DFT results

1. NbTi₂Sb (P4/mmm), (1 1 0) face, film thickness 9.7 Å: r2SCAN+SOC work function φ 4.27 eV